Calculated properties

tetragonal SrRuGa [P4/nmm]; DFT-r2SCAN; shortest Ru–Ga bond length: 2.50 Å; shortest Sr–Ga bond length: 3.11 Å
tetragonal Cu2PtIn [P4/mmm]; DFT-r2SCAN; shortest Cu–In bond length: 2.73 Å; shortest Cu–Pt bond length: 2.73 Å
trigonal Ti6In2N [P-3m1]; DFT-r2SCAN; shortest Ti–N bond length: 2.08 Å; shortest Ti–In bond length: 2.97 Å
monoclinic CsN2F [C2/m]; r²SCAN+rVV10; N–N nearest-neighbor distance: 1.09 Å; shortest Cs–F bond length: 2.88 Å
hexagonal NaSrPt6B2 [P6/mmm]; DFT-r2SCAN; shortest Pt–B bond length: 2.18 Å; shortest Na–Sr bond length: 2.81 Å
tetragonal Hf5Fe4Ni [P4/mmm]; DFT-r2SCAN; shortest Hf–Fe bond length: 2.69 Å; shortest Hf–Ni bond length: 2.74 Å
cubic ScZrZnGa [F-43m]; DFT-r2SCAN; shortest Sc–Ga bond length: 2.88 Å; shortest Sc–Zn bond length: 2.88 Å; shortest Zr–Zn bond length: 2.88 Å
rhombohedral Cd3InCr8S16 [R3m]; DFT-r2SCAN; shortest Cr–S bond length: 2.41 Å; shortest Cd–S bond length: 2.49 Å; shortest In–S bond length: 2.49 Å
rhombohedral Ti2Cr3Mn [R-3m]; DFT-r2SCAN; Cr–Cr nearest-neighbor distance: 2.39 Å; shortest Cr–Mn bond length: 2.42 Å; shortest Ti–Mn bond length: 2.81 Å
monoclinic Ag3CdCl8 [C2/m]; r²SCAN+rVV10; shortest Ag–Cl bond length: 2.45 Å; shortest Cd–Cl bond length: 2.58 Å
hexagonal Y3Mg3PdZn2 [P-62m]; DFT-r2SCAN; shortest Mg–Pd bond length: 2.74 Å; shortest Mg–Zn bond length: 2.92 Å; shortest Y–Pd bond length: 3.07 Å
monoclinic barium superoxide (Ba(O2)2) [C2]; DFT-r2SCAN; O–O nearest-neighbor distance: 1.32 Å; shortest Ba–O bond length: 2.78 Å
orthorhombic K2Pa2S5 [Cmce]; r²SCAN+rVV10; shortest Pa–S bond length: 2.72 Å; shortest K–S bond length: 3.16 Å
tetragonal PdCuZnAl [P4mm]; DFT-r2SCAN; shortest Cu–Zn bond length: 2.55 Å; shortest Cu–Al bond length: 2.57 Å; shortest Pd–Al bond length: 2.58 Å
CeRu2P2 [I4/mmm]; DFT-r2SCAN; shortest Ru–P bond length: 2.35 Å; shortest Ce–P bond length: 3.14 Å
tetragonal Hf2FeAl [P4/mmm]; DFT-r2SCAN; shortest Hf–Fe bond length: 2.75 Å; shortest Hf–Al bond length: 2.91 Å
rhombohedral V2WCo9 [R3m]; DFT-r2SCAN; Co–Co nearest-neighbor distance: 2.44 Å; shortest V–Co bond length: 2.45 Å; shortest W–Co bond length: 2.48 Å
Ba4Au9In13 [P-6m2]; DFT-r2SCAN; shortest Au–In bond length: 2.74 Å; shortest Ba–Au bond length: 3.53 Å
tetragonal CeSeF [P4/nmm]; DFT-r2SCAN; shortest Ce–F bond length: 2.58 Å; shortest Ce–Se bond length: 3.05 Å
monoclinic Cs2BaV3F12 [C2/m]; r²SCAN+U; shortest V–F bond length: 1.88 Å; shortest Ba–F bond length: 2.62 Å; shortest Cs–F bond length: 2.89 Å
orthorhombic BaCaCuF6 [Imma]; DFT-r2SCAN; shortest Cu–F bond length: 1.93 Å; shortest Ca–F bond length: 2.25 Å; shortest Ba–F bond length: 2.70 Å
orthorhombic Y3MgC4 [Immm]; DFT-r2SCAN; C–C nearest-neighbor distance: 1.42 Å; shortest Mg–C bond length: 2.42 Å; shortest Y–C bond length: 2.53 Å
orthorhombic Sr3LaV2O8 [Amm2]; r²SCAN+U; shortest V–O bond length: 1.90 Å; shortest La–O bond length: 2.33 Å; shortest Sr–O bond length: 2.42 Å
monoclinic Nb6CS2 [P2_1/c]; DFT-r2SCAN; shortest Nb–C bond length: 2.19 Å; shortest Nb–S bond length: 2.42 Å